First-principles data

| crystal | symmetry | case | method | remark | result |
|---|---|---|---|---|---|
| CsMgCl3 | P63/mmc, hexagonal | evaluated at temperature T = 300 K | r²SCAN+rVV10 | - | median group velocity of heat-carrying phonons along the direction of lowest thermal conductivity 1.4 km s⁻¹; median lifetime of the phonons responsible for heat conduction along the hardest heat-flow direction 5.8 ps |
| Sr7Hf(BO3)6 | R-3, rhombohedral | - | r2SCAN | - | one-dimensional rms displacement of Sr atoms at 298 K 0.096 Å; one-dimensional rms displacement of Hf atoms at 298 K 0.069 Å; one-dimensional rms displacement of B atoms at 298 K 0.085 Å; one-dimensional rms displacement of O atoms at 298 K 0.109 Å |
| ZnNiAlO4 | C2/c, monoclinic | evaluated at temperature T = 600 K | r²SCAN+U | - | intragrain lattice thermal conductivity along a for a grain size of 100 nm 8.0 W/(m·K); single-grain lattice thermal conductivity κ_l (b axis, 100 nm grain) 7.3 W/(m·K); lattice thermal conductivity along the c axis within a single 100 nm grain 7.7 W/(m·K) |
| Mg3ZnO4 | Pmmm, orthorhombic | evaluated at temperature T = 300 K | r2SCAN | - | κ_L along a 22 W/(m·K); κ_L,b 18 W/(m·K); lattice thermal conductivity κ_l in the c direction 17 W/(m·K) |
| CuAuIn2Te4 | I-4, tetragonal | - | r²SCAN+rVV10 | - | u_rms of Cu along c at 298 K 0.143 Å; rms displacement of Cu perpendicular to c at 298 K 0.147 Å; u_rms of Au along c at 298 K 0.175 Å; rms displacement of Au perpendicular to c at 298 K 0.194 Å; u_rms of In along c at 298 K 0.127 Å; rms displacement of In perpendicular to c at 298 K 0.128 Å |
| Al2TiBr8 | Pnnm, orthorhombic | evaluated at temperature T = 300 K | r²SCAN+U+rVV10 | - | 50% thermal conductivity accumulation frequency at 100 nm grain size 30 cm⁻¹; 90% thermal conductivity accumulation frequency at 100 nm grain size 114 cm⁻¹ |
| Ga2TiO5 | C2/c, monoclinic | p-type carriers | r²SCAN+SOC | - | maximum S²σ/τ at 300 K 23 ×10¹⁰ W/(m K² s); maximum S²σ/τ at 600 K 39 ×10¹⁰ W/(m K² s); maximum S²σ/τ at 900 K 44 ×10¹⁰ W/(m K² s) |
| AuCrF6 | R-3, rhombohedral | evaluated at temperature T = 300 K | r²SCAN+U | - | intragrain lattice thermal conductivity along a for a grain size of 100 nm 5.0 W/(m·K); single-grain lattice thermal conductivity κ_l (b axis, 100 nm grain) 5.0 W/(m·K); lattice thermal conductivity along the c axis within a single 100 nm grain 6.7 W/(m·K) |
| TaMnCoAl | F-43m, cubic | - | r2SCAN | - | k²_max (thickness-shear mode) 0.5 %; highest transverse thin-film piezoelectric coefficient e_31,f 0.63 C m⁻²; maximum piezoelectric energy-harvesting figure of merit (FOM) 0.83 GPa |
| GaO | P41212, tetragonal | conduction-band electrons | r²SCAN+SOC | - | thermopower at 300 K for a doping level of 1e+18 cm⁻³ -596 μV/K; thermopower at 300 K for a doping level of 1e+19 cm⁻³ -399 μV/K; thermopower at 300 K for a doping level of 1e+20 cm⁻³ -213 μV/K; thermopower at 300 K for a doping level of 1e+21 cm⁻³ -80 μV/K |
| ZnO2 | Pa-3, cubic | - | r2SCAN | - | fixed-lattice dE_VBM/dT at 300 K 0.17 meV/K; zero-point renormalization of the valence band maximum at fixed lattice parameters 168 meV; phonon-induced shift of the valence band top at T = 300 K in a fixed cell 187 meV |
| Pd3P2Se6S2 | P-3m1, trigonal | - | r²SCAN+rVV10 | - | average phonon frequency of the Pd atoms 150 cm⁻¹; average phonon frequency of the P atoms 385 cm⁻¹; average phonon frequency of the Se atoms 162 cm⁻¹; average phonon frequency of the S atoms 210 cm⁻¹ |
| KNaSi2O5 | P21/c, monoclinic | - | r2SCAN | - | specific heat at constant volume at 298 K 0.781 J/g·K |
| In6WO12 | R-3, rhombohedral | - | r2SCAN | - | ∂P_a/∂T at constant strain at 300 K 3.3 MPa/K; b-axis thermal pressure coefficient at 300 K 3.3 MPa/K; c-axis thermal pressure coefficient at 300 K 4.1 MPa/K |
| Ba3Ru2O9 | R-3c, rhombohedral | evaluated at temperature T = 600 K | r2SCAN | - | cubic anharmonic force as a percentage of the harmonic force at classical thermal displacements 27; percentage share of four-phonon interactions in the scattering of heat-conducting phonons 11; off-diagonal contribution to lattice thermal conductivity in percent 30 |
| α-AgGaO2 | R-3m, rhombohedral | O 1s XPS peak, reference: IrO2, in space group 136 | r2SCAN | - | electron binding energy with the valence band edge E_v taken as zero 529.23 eV; XPS chemical shift -0.77 eV; initial-state BE shift -1.99 eV; screening contribution to ΔE_B 1.21 eV |
| Na2MoO4 | Fd-3m | - | r2SCAN | - | frequency ω of the strongest infrared-active mode 835 cm⁻¹; maximum IR mode intensity 2058 km/mol; total integrated IR intensity 2843 km/mol; max. polar LO freq. 916 cm⁻¹ |
| CoMnCrO4 | P4122, tetragonal | - | r²SCAN+U | - | vibrational free energy at 50 K 75 meV per atom; vibrational free energy at 100 K 74 meV per atom; vibrational free energy at 200 K 69 meV per atom; vibrational free energy at 298 K 56 meV per atom; vibrational free energy at 600 K -16 meV per atom; vibrational free energy at 1000 K -165 meV per atom |
| BaTe2F10 | C2/c | - | HSE06 | - | high-frequency dielectric constant 2.51; refractive index 1.58; birefringence δ 0.074; reflectance in the transparent region below the gap 0.051; electronic polarizability α_e 15.3 Å³ per formula unit |
| ZnInAlTe4 | I-4, tetragonal | - | r²SCAN+rVV10 and r²SCAN | signs depend on the cell's orientation | piezoelectric stress coefficient e14 -0.10 C m⁻²; piezoelectric stress coefficient e15 0.05 C m⁻²; piezoelectric stress coefficient e31 0.04 C m⁻²; piezoelectric stress coefficient e36 -0.16 C m⁻² |
| Sr2GeO4 | P21/c, monoclinic | - | r2SCAN | - | ω_max 841 cm⁻¹; highest zone-centre LO frequency 841 cm⁻¹; phonon band centre 313 cm⁻¹; T_D derived from the average phonon frequency 600 K; width of the widest forbidden frequency range between phonon bands 237 cm⁻¹; vibrational energy at 0 K 58.2 meV per atom |
| Mg2FeTaO6 | R3, rhombohedral | evaluated at temperature T = 600 K | r²SCAN+U | - | κ_L along a 3.8 W/(m·K); κ_L,b 3.8 W/(m·K); lattice thermal conductivity κ_l in the c direction 3.8 W/(m·K) |
| SrCuScSe2S | Cmcm, orthorhombic | - | r²SCAN+SOC | The undoped crystal's own electrons and holes change the coefficient by 10 μV/K or more up to 10¹⁸ per cm³ at 900 K, and the second set's often at heavier doping and lower temperature too. Those values hang on the gap, and on giving electrons and holes the same relaxation time. r2SCAN usually makes a gap too narrow. HSE06 gives these bands a gap of 1.57 eV | 600 K thermoelectric power (TEP) without doping -56 μV/K; 900 K thermoelectric power (TEP) without doping -77 μV/K |
| Ba4TiP4 | P-43n | - | r²SCAN+rVV10 and r²SCAN | - | mean longitudinal optical phonon energy 29 meV |
| brannerite-type MgV2O6 | - | - | r2SCAN | - | average phonon frequency of the Mg atoms 263 cm⁻¹; average phonon frequency of the V atoms 385 cm⁻¹; average phonon frequency of the O atoms 452 cm⁻¹ |
| FeIrBr6 | P-31c, trigonal | - | r²SCAN+U+rVV10 | - | vibrational free energy at 50 K 25 meV per atom; vibrational free energy at 100 K 19 meV per atom; vibrational free energy at 200 K -5 meV per atom; vibrational free energy at 298 K -40 meV per atom; vibrational free energy at 600 K -192 meV per atom; vibrational free energy at 1000 K -452 meV per atom |
| AgHg2AlS4 | I-42m, tetragonal | - | r2SCAN | - | one-dimensional rms displacement of Ag atoms at 298 K 0.186 Å; one-dimensional rms displacement of Hg atoms at 298 K 0.183 Å; one-dimensional rms displacement of Al atoms at 298 K 0.109 Å; one-dimensional rms displacement of S atoms at 298 K 0.128 Å |
| Ag3AuS2 | R32 | - | r2SCAN | - | maximum longitudinal piezoelectric modulus e 0.10 C m⁻²; absolute value of the hydrostatic piezoelectric charge coefficient 0.0 pC/N; largest squared thickness coupling factor 0.1 %; highest transverse thin-film piezoelectric coefficient e_31,f 0.22 C m⁻²; maximum piezoelectric energy-harvesting figure of merit (FOM) 0.4 GPa |
| Cd4TeS3 | R3m, rhombohedral | - | r²SCAN+rVV10 | - | vibrational free energy at 50 K 27 meV per atom; vibrational free energy at 100 K 21 meV per atom; vibrational free energy at 200 K -4 meV per atom; vibrational free energy at 298 K -40 meV per atom; vibrational free energy at 600 K -193 meV per atom; vibrational free energy at 1000 K -455 meV per atom |
| Hg3O2Cl2 | P21/c, monoclinic | - | r2SCAN | - | ε(0) 15.0 |
| Ag3NbSe2S2 | Cmm2 | holes | HSE06+SOC | - | thermopower at 600 K for a doping level of 1e+18 cm⁻³ 636 μV/K; thermopower at 600 K for a doping level of 1e+19 cm⁻³ 440 μV/K; thermopower at 600 K for a doping level of 1e+20 cm⁻³ 260 μV/K; thermopower at 600 K for a doping level of 1e+21 cm⁻³ 115 μV/K |
| FeAsP | Pmn21, orthorhombic | evaluated at temperature T = 600 K | r2SCAN | - | frequency at 50% cumulative lattice thermal conductivity 134 cm⁻¹; frequency at 90% cumulative lattice thermal conductivity 273 cm⁻¹ |